First-principles data

1. Ga$_{4}$O$_{9}$Sr$_{3}$ (R32): r2SCAN formation enthalpy -2.4 eV/atom
2. Al$_{12}$In$_{24}$N$_{36}$O (P1), spin-unpolarized: r2SCAN formation enthalpy -0.6 eV/atom
3. NbTe$_{3}$ (Cmcm): rev-vdW-DF2 formation enthalpy -0.4 eV/atom
4. pyrite-type CdSe2 (Pa-3): r2SCAN+rVV10 formation enthalpy -0.5 eV/atom
5. AgIn5S8 (F-43m): r2SCAN formation enthalpy -0.7 eV/atom
6. Co$_{5}$Fe (P-3m1): r2SCAN formation enthalpy -0.1 eV/atom
7. CrNi$_{2}$S$_{4}$ (Imma): r2SCAN formation enthalpy -0.7 eV/atom
8. rock-salt AgF (Fm-3m): r2SCAN+rVV10 formation enthalpy -1.1 eV/atom [observed: formation enthalpy = -204.6 kJ/mol (298 K)]
9. BaRh2In5 (Immm): r2SCAN formation enthalpy -0.5 eV/atom
10. AlAsSZn (Pmn2$_{1}$): r2SCAN+rVV10 formation enthalpy -0.8 eV/atom
11. Pb$_{15}$TaTe$_{24}$ (P1): r2SCAN+rVV10 formation enthalpy -0.3 eV/atom
12. Ag$_{2}$Pt (P-3m1): r2SCAN formation enthalpy -0.1 eV/atom
13. bixbyite O$_{3}$Y$_{2}$, spin-unpolarized: r2SCAN formation enthalpy -3.9 eV/atom [observed: O3Y2 (Ia-3): formation enthalpy = -1905.3 kJ/mol (298 K)]
14. Cr$_{3}$SiTa$_{2}$ (P6$_{3}$/mmc): optB88-vdW formation enthalpy -0.3 eV/atom
15. F$_{4}$La$_{2}$Se (R-3m): r2SCAN formation enthalpy -4.0 eV/atom
16. Li$_{2}$SnTe$_{4}$Tl$_{2}$ (P4$_{2}$/mcm): r2SCAN+rVV10 formation enthalpy -0.5 eV/atom
17. K2TaNiSe4 (C2/c): r2SCAN+rVV10 formation enthalpy -1.0 eV/atom
18. anti-CdI2-type Ti2O (P-3m1): PBEsol formation enthalpy -1.9 eV/atom
19. LiIn(CN2)2 (Pbcn): HSE06 formation enthalpy -0.2 eV/atom
20. C$_{8}$Nb$_{15}$Sr (Cm): r2SCAN formation enthalpy -0.4 eV/atom
21. Mo$_{16}$Ni$_{31}$Ru (Fmm2): r2SCAN formation enthalpy 0.0 eV/atom
22. tetragonal InTe (I4/mcm): r2SCAN formation enthalpy -0.4 eV/atom [observed: formation enthalpy = -17.2 kcal/mol (298 K)]
23. Br$_{5}$Cs$_{3}$Pd (P4/mbm): r2SCAN+rVV10 formation enthalpy -1.5 eV/atom
24. GeHgK$_{2}$Te$_{4}$ (I-42m): r2SCAN+rVV10 formation enthalpy -0.6 eV/atom
25. BiRbS$_{4}$Si (P2$_{1}$/c): r2SCAN formation enthalpy -0.9 eV/atom
26. CdIn$_{4}$Ni (I4/mcm): r2SCAN formation enthalpy -0.1 eV/atom
27. O$_{12}$Pu$_{6}$U (R-3): r2SCAN formation enthalpy -3.6 eV/atom
28. Ba$_{2}$O$_{5}$U (C2/c): r2SCAN formation enthalpy -3.4 eV/atom
29. NiIr7N16 (P1): r2SCAN formation enthalpy 0.3 eV/atom
30. Ba$_{24}$O$_{40}$Sn$_{7}$Zr (I-4m2): HSE06 formation enthalpy -2.4 eV/atom
31. HoSb (Fm-3m): r2SCAN formation enthalpy -1.4 eV/atom
32. YNbGe (P4/nmm): r2SCAN formation enthalpy -0.8 eV/atom